DFT results

monoclinic Sr2Hf3S8 (C2/m) by r2SCAN+rVV10 → mean Bader charge on strontium atoms 1.57 e, mean Bader charge on hafnium atoms 2.27 e, mean Bader charge on sulfur atoms -1.25 e
monoclinic Ca2CoWO6 (C2/m) by r2SCAN+U → per-atom electron population of the occupied Co(3d) states 7.2, mean energy of the filled cobalt 3d states measured from the valence band edge -2.59 eV, per-atom electron population of the occupied W(5d) states 3.0, mean energy of the filled tungsten 5d states measured from the valence band edge -5.17 eV, per-atom electron population of the occupied O(2p) states 5.1, mean energy of the filled oxygen 2p states measured from the valence band edge -3.19 eV
Rb5PTe (P4/mmm) by r2SCAN+rVV10 → per-atom electron population of the occupied Rb(4p) states 6.0, mean energy of the filled rubidium 4p states measured from the valence band edge -12.58 eV, per-atom electron population of the occupied P(3p) states 4.8, mean energy of the filled phosphorus 3p states measured from the valence band edge -0.46 eV, per-atom electron population of the occupied Te(5s) states 1.9, mean energy of the filled tellurium 5s states measured from the valence band edge -10.67 eV
Ti5FeRh6 (Immm) by r²SCAN → formation energy -0.76 eV per atom